Computed values

We ran r²SCAN on an O atom (bonded to 2 Ga; 2.26 Å from the defect) at interstitial H (charge -1; as a hydroxyl; nearest metals Ga at 2.4 Å, Ga at 2.5 Å, Ga at 2.8 Å, In at 2.9 Å and In at 3.2 Å) in amorphous InGaO_x (In/Ga = 1/2) (remark: such values missed their lab check; a learned potential made the glass; metals trap two of the electrons, and in HSE06 such forms are almost never as stable as charge +1; includes a lasting rearrangement of the glass) and found that its ¹⁷O C_Q is -5.14 MHz and its ηQ is 0.66.
When an O atom (bonded to 3 In and 1 Zn; 3.75 Å from the defect) at an O vacancy with one H 2.8 Å away (charge -1; as H on metal; the missing O was bonded to 3 In; the metals nearest to the vacant site are In at 1.4 Å, Zn at 2.0 Å, Zn at 2.4 Å, In at 2.5 Å and Zn at 3.2 Å) in amorphous InZnO_x (In/Zn = 2/1) is calculated with r²SCAN (remark: such values missed their lab check; a learned potential made the glass; the structure isn't a minimum in HSE06; it may ionize in a larger cell; metals trap two of the electrons, and in HSE06 such forms are almost never as stable as charge +1), the ¹⁷O C_Q is -2.78 MHz and the ηQ is 0.23.
We ran HSE06 on r2SCAN geometries on an O atom (bonded to 1 Ga and 3 Zn; 2.66 Å from the defect) at an O vacancy holding two H (charge 0; as two H on metals; the missing O was bonded to 4 Zn; nearest metals Zn at 2.0 Å, Zn at 2.1 Å, Zn at 2.4 Å, Zn at 2.8 Å and Zn at 2.9 Å) in amorphous GaZnO_x (Ga/Zn = 1/5) (remark: such values missed their lab check; a learned potential made the glass; includes a lasting rearrangement of the glass) and found that its ¹⁷O C_Q is 2.94 MHz.
We ran HSE06 on r2SCAN geometries on an O atom (bonded to 2 In and 1 Zn; 3.44 Å from the defect) at an O vacancy with one H 2.5 Å away (charge -1; as H on metal; the missing O was bonded to 3 In and 1 Ga; the metals nearest to the vacant site are Ga at 1.6 Å, In at 2.1 Å, In at 2.2 Å, In at 2.4 Å and In at 3.6 Å) in non-crystalline In–Ga–Zn oxide with [In]:[Ga]:[Zn] = 10:1:1 (remark: such values missed their lab check; a learned potential made the glass; the structure isn't a minimum in HSE06; metals trap two of the electrons, and in HSE06 such forms are almost never as stable as charge +1) and found that its ¹⁷O C_Q is 3.91 MHz.
When an O atom (bonded to 1 Ga and 2 Zn; 3.38 Å from the defect) at an O vacancy (charge +2; the missing O was bonded to 2 Ga and 2 Zn; nearest metals Ga at 2.2 Å, Zn at 2.4 Å, Zn at 2.5 Å, Ga at 2.6 Å and Ga at 3.2 Å) in amorphous Ga-Zn oxide (Ga:Zn = 1:1) is calculated with r²SCAN (remark: such values missed their lab check; a learned potential made the glass), the ¹⁷O C_Q is 4.03 MHz and the ηQ is 0.10.
When an O atom (bonded to 3 Ga; 2.50 Å from the defect) at an O vacancy (charge 0; the missing O was bonded to 4 Ga; nearest metals Ga at 1.9 Å, Ga at 1.9 Å, Ga at 2.4 Å, Ga at 2.8 Å and Ga at 3.1 Å) in amorphous In-Ga oxide (In:Ga = 1:5) is calculated with r²SCAN (remark: such values missed their lab check; a learned potential made the glass; includes a lasting rearrangement of the glass), the ¹⁷O C_Q is 5.24 MHz and the ηQ is 0.08.
We ran HSE06 on r2SCAN geometries on an O atom (bonded to 1 In, 1 Ga and 2 Zn; to 1 In and 2 Zn without the defect; 3.44 Å from the defect) at interstitial H (charge +1; as a hydroxyl; nearest metals Zn at 2.3 Å, Ga at 2.5 Å, Zn at 2.5 Å, In at 2.7 Å and Ga at 2.9 Å) in amorphous In-Ga-Zn oxide (In:Ga:Zn = 2:1:2) (remark: such values missed their lab check; a learned potential made the glass) and found that its ¹⁷O C_Q is 2.53 MHz.
When an O atom (bonded to 2 Ga and 1 Zn at 1.84 to 1.97 Å) in non-crystalline In–Ga–Zn oxide with [In]:[Ga]:[Zn] = 1:3:2 (pristine structure from quench run 6) is calculated with r2SCAN with semicore states (remark: such values missed their lab check; a learned potential made the glass), the ¹⁷O C_Q is 4.89 MHz.
When an O atom (bonded to 3 In and 1 Ga; 3.01 Å from the defect) at an O vacancy (charge 0; the missing O was bonded to 2 In and 2 Ga; nearest metals Ga at 1.7 Å, In at 1.9 Å, Ga at 2.6 Å, In at 2.7 Å and Ga at 3.6 Å) in non-crystalline In–Ga–Zn oxide with [In]:[Ga]:[Zn] = 2:3:1 is calculated with LAK on r2SCAN geometries (remark: such values missed their lab check; a learned potential made the glass), the ¹⁷O C_Q is -3.04 MHz.
We ran r2SCAN with semicore states on an O atom (bonded to 2 In and 1 Ga at 1.84 to 2.20 Å) in amorphous InGaO_x (In/Ga = 1/1) (pristine structure from quench run 6) (remark: such values missed their lab check; a learned potential made the glass) and found that its ¹⁷O C_Q is 6.00 MHz.
When an O atom (bonded to 2 Ga and 1 Zn at 1.81 to 1.95 Å) in non-crystalline In–Ga–Zn oxide with [In]:[Ga]:[Zn] = 1:2:1 (pristine structure from quench run 6) is calculated with LAK on r2SCAN geometries (remark: such values missed their lab check; a learned potential made the glass), the ¹⁷O C_Q is 4.40 MHz.
When an O atom (bonded to 2 In and 1 Ga at 1.85 to 2.20 Å) in amorphous In-Ga-Zn oxide (In:Ga:Zn = 5:1:3) (defect-free, quenched sample 5) is calculated with LAK on r2SCAN geometries (remark: such values missed their lab check; a learned potential made the glass), the ¹⁷O C_Q is 4.04 MHz.
We ran r²SCAN on an O atom (bonded to 1 In, 1 Ga and 1 Zn; 2.98 Å from the defect) at an O vacancy holding one H (charge -1; as H on metal; the missing O was bonded to 1 In, 1 Ga and 1 Zn; nearest metals Ga at 1.5 Å, In at 1.8 Å, Zn at 2.3 Å, In at 3.4 Å and Ga at 3.6 Å) in amorphous In-Ga-Zn oxide (In:Ga:Zn = 1:4:1) (remark: such values missed their lab check; a learned potential made the glass; metals trap two of the electrons, and in HSE06 such forms are almost never as stable as charge +1) and found that its ¹⁷O C_Q is 4.85 MHz and its ηQ is 0.54.
When an O atom (bonded to 1 In and 3 Zn; 3.39 Å from the defect) at an O vacancy (charge 0; the missing O was bonded to 1 In and 3 Zn; nearest metals Zn at 1.6 Å, Zn at 1.8 Å, Zn at 1.8 Å, In at 2.6 Å and Zn at 3.1 Å) in amorphous In-Zn oxide (In:Zn = 1:3) is calculated with HSE06 on r2SCAN geometries (remark: such values missed their lab check; a learned potential made the glass), the ¹⁷O C_Q is -3.84 MHz.
We ran r²SCAN on an O atom (bonded to 1 In and 3 Zn; 3.48 Å from the defect) at two interstitial H from a split H2 (charge 0; as one H on metal and a hydroxyl; the metals nearest to either H are Zn at 1.7 Å, In at 2.1 Å, Zn at 2.5 Å, Zn at 2.5 Å and In at 2.7 Å) in amorphous phase of InGaZnO₄ (270 K/ps quench) (remark: such values missed their lab check; a learned potential made the glass) and found that its ¹⁷O C_Q is 1.50 MHz and its ηQ is 0.56.
When an O atom (bonded to 3 In and 1 Ga at 2.06 to 2.22 Å) in amorphous InGaO_x (In/Ga = 3/1) (pristine structure from quench run 6) is calculated with r2SCAN with semicore states (remark: such values missed their lab check; a learned potential made the glass), the ¹⁷O C_Q is 1.80 MHz.
We ran HSE06 on r2SCAN geometries on an O atom (of a hydroxyl; neighbours In at 2.19 Å (which has 6 O), In at 2.22 Å (6 O); H at 0.974 Å; 0.97 Å from the defect) at interstitial H (charge -1; as a hydroxyl; nearest metals Zn at 2.6 Å, Zn at 2.6 Å, In at 2.7 Å, In at 2.7 Å and Zn at 3.0 Å) in amorphous InZnO_x (In/Zn = 1/1) (remark: such values missed their lab check; a learned potential made the glass; it may ionize in a larger cell; metals trap two of the electrons, and in HSE06 such forms are almost never as stable as charge +1; includes a lasting rearrangement of the glass) and found that its ¹⁷O C_Q is 7.00 MHz and its ηQ is 0.60.
When an O atom (bonded to 2 In and 1 Ga at 1.83 to 2.19 Å) in non-crystalline In–Ga–Zn oxide with [In]:[Ga]:[Zn] = 4:1:1 (pristine structure from quench run 7) is calculated with LAK on r2SCAN geometries (remark: such values missed their lab check; a learned potential made the glass), the ¹⁷O C_Q is 3.31 MHz.
When an O atom (neighbours Zn at 1.88 Å (which has 4 O), Zn at 1.98 Å (2 O), Zn at 2.01 Å (4 O), Zn at 2.12 Å (4 O); 3.12 Å from the defect) at an O vacancy with one H 2.6 Å away (charge -1; as H on metal; the missing O was bonded to 4 Zn; the metals nearest to the vacant site are Zn at 1.5 Å, Zn at 1.6 Å, Zn at 1.8 Å, Zn at 2.1 Å and Zn at 3.5 Å) in amorphous Ga-Zn oxide (Ga:Zn = 1:2) is calculated with r²SCAN (remark: such values missed their lab check; a learned potential made the glass; metals trap two of the electrons, and in HSE06 such forms are almost never as stable as charge +1; the sign means little, as η is near 1), the ¹⁷O C_Q is 1.25 MHz and the ηQ is 0.89.
We ran r2SCAN with semicore states on an O atom (bonded to 3 Ga at 1.86 to 1.92 Å) (the lower in coupling of 2 such) in amorphous Ga-Zn oxide (Ga:Zn = 5:1) (defect-free, quenched sample 3) (remark: such values missed their lab check; a learned potential made the glass) and found that its ¹⁷O C_Q is 4.16 MHz.
When an O atom (bonded to 3 In and 1 Ga; 3.48 Å from the defect) at interstitial H (charge -1; as H on metal; nearest metals In at 1.8 Å, In at 2.0 Å, Ga at 2.7 Å, In at 3.5 Å and In at 3.6 Å) in amorphous InGaO_x (In/Ga = 2/1) is calculated with HSE06 on r2SCAN geometries (remark: such values missed their lab check; a learned potential made the glass; usually not the lowest form at this charge; includes a lasting rearrangement of the glass), the ¹⁷O C_Q is 3.18 MHz.
We ran r²SCAN on an O atom (bonded to 2 Ga and 1 Zn; 2.20 Å from the defect) at an O vacancy (charge +2; the missing O was bonded to 2 Ga and 1 Zn; nearest metals Ga at 1.9 Å, Ga at 2.1 Å, Zn at 2.5 Å, Ga at 3.4 Å and Ga at 3.5 Å) in amorphous GaZnO_x (Ga/Zn = 2/1) (remark: such values missed their lab check; a learned potential made the glass) and found that its ¹⁷O C_Q is 5.64 MHz and its ηQ is 0.65.
We ran r2SCAN with semicore states on an O atom (bonded to 2 Ga and 1 Zn at 1.86 to 1.93 Å) in non-crystalline In–Ga–Zn oxide with [In]:[Ga]:[Zn] = 2:1:3 (pristine structure from quench run 4) (remark: such values missed their lab check; a learned potential made the glass) and found that its ¹⁷O C_Q is 5.71 MHz.
When an O atom (bonded to 3 In; 3.27 Å from the defect) at an O vacancy with one H 3.3 Å away (charge -1; as H on metal; the missing O was bonded to 3 In and 1 Zn; the metals nearest to the vacant site are In at 1.7 Å, In at 2.1 Å, In at 2.5 Å, In at 2.7 Å and Zn at 3.7 Å) in non-crystalline In–Ga–Zn oxide with [In]:[Ga]:[Zn] = 3:1:2 is calculated with LAK on r2SCAN geometries (remark: such values missed their lab check; a learned potential made the glass; it may ionize in a larger cell; metals trap two of the electrons, and in HSE06 such forms are almost never as stable as charge +1), the ¹⁷O C_Q is 3.92 MHz.
We ran HSE06 on r2SCAN geometries on an O atom (bonded to 1 In and 3 Zn; 3.86 Å from the defect) at interstitial H (charge +1; as a hydroxyl; nearest metals Zn at 2.4 Å, Zn at 2.5 Å, Zn at 2.5 Å, Zn at 2.7 Å and In at 3.2 Å) in non-crystalline In–Ga–Zn oxide with [In]:[Ga]:[Zn] = 1:1:4 (remark: such values missed their lab check; a learned potential made the glass; the sign means little, as η is near 1) and found that its ¹⁷O C_Q is -1.15 MHz.
When an O atom (bonded to 2 In and 2 Zn; 3.18 Å from the defect) at interstitial H (charge -1; as H on metal; nearest metals In at 1.9 Å, In at 2.0 Å, In at 2.9 Å, In at 3.1 Å and In at 3.3 Å) in amorphous InZnO_x (In/Zn = 5/1) is calculated with LAK on r2SCAN geometries (remark: such values missed their lab check; a learned potential made the glass; usually not the lowest form at this charge; includes a lasting rearrangement of the glass), the ¹⁷O C_Q is 3.47 MHz.
We ran r²SCAN on an O atom (bonded to 3 In; 2.91 Å from the defect) at interstitial H (charge -1; as H on metal; nearest metals In at 1.9 Å, In at 2.7 Å, In at 2.9 Å, In at 3.1 Å and In at 3.2 Å) in a-In₂O₃ (remark: such values missed their lab check; a learned potential made the glass; usually not the lowest form at this charge) and found that its ¹⁷O C_Q is 5.82 MHz and its ηQ is 0.64.
When an O atom (bonded to 1 Ga and 2 Zn; 3.44 Å from the defect) at interstitial H (charge -1; as a hydroxyl; nearest metals Zn at 2.4 Å, Zn at 2.4 Å, In at 2.6 Å, In at 2.7 Å and Ga at 3.1 Å) in amorphous In-Ga-Zn oxide (In:Ga:Zn = 5:1:6) is calculated with HSE06 on r2SCAN geometries (remark: such values missed their lab check; a learned potential made the glass; it may ionize in a larger cell; metals trap two of the electrons, and in HSE06 such forms are almost never as stable as charge +1), the ¹⁷O C_Q is 3.46 MHz.
We ran LAK on r2SCAN geometries on an O atom (bonded to 3 Ga at 1.79 to 1.95 Å) in a-Ga₂O₃ (pristine structure from quench run 8) (remark: such values missed their lab check; a learned potential made the glass) and found that its ¹⁷O C_Q is 4.67 MHz.
We ran HSE06 on r2SCAN geometries on an O atom (bonded to 3 In and 1 Zn; 2.79 Å from the defect) at an O vacancy (charge 0; the missing O was bonded to 1 Ga and 3 Zn; nearest metals Zn at 1.6 Å, Ga at 1.7 Å, Zn at 2.3 Å, Zn at 2.5 Å and In at 3.2 Å) in amorphous In-Ga-Zn oxide (In:Ga:Zn = 3:2:1) (remark: such values missed their lab check; a learned potential made the glass) and found that its ¹⁷O C_Q is -2.91 MHz.
When an O atom (bonded to 1 In and 3 Zn at 1.99 to 2.23 Å) in amorphous InZnO_x (In/Zn = 1/2) (pristine structure from quench run 7) is calculated with r2SCAN with semicore states (remark: such values missed their lab check; a learned potential made the glass), the ¹⁷O C_Q is 1.94 MHz.